## La2AgAl7 [P-4m2], neutral Al vacancy (site 5 of 5), 30-atom cell
r²SCAN results
mean outward relaxation of the nearest neighbours around the defect: -0.278 Å
displacement d_max of the most displaced host atom: 0.474 Å

## Sc6Se5S [C2/m], neutral Sc-on-Se antisite (site 2 of 3), 36-atom cell, from the pure elements
r²SCAN results
E_f: 6.57 eV

## Ta3NbO10 [Cm], N-for-O substitution (N_O) (site 8 of 8), 10% N doping
HSE results
calculated maximum gap around the Fermi energy: 2.612 eV
calculated highest occupied to lowest unoccupied eigenvalue gap: 2.612 eV
total spin magnetic moment of the cell: 1 μB
maximum site-projected spin moment: 0.603 μB

## VNi2Zn [P4/mmm], neutral O interstitial (O_i), 32-atom supercell, referenced to the pure elements
GGA-PBEsol results
E_f: -0.16 eV

## chalcopyrite zinc tin diarsenide, Se-for-As substitution (Se_As), site fraction 1/16
LDA results
remark: doubtful: it includes the strain energy of another functional's geometry
ΔE_sub: 0.11 eV

## MgCd4O5 [I4/m], (001) surface, 4.6 Å film
r²SCAN results
surface energy γ: 0.78 J/m2

## Mg4YAg [Pmma]
PET-MAD-S 1.6 (machine-learned potential) results
remark: without LO-TO splitting
highest phonon wavenumber at q = 0 (without LO–TO splitting): 296 cm⁻¹

## thortveitite-type scandium digermanate (110) [C2/m], 15.4 Å thick layer
LDA results
E_vac − E_VBM: 7.59 eV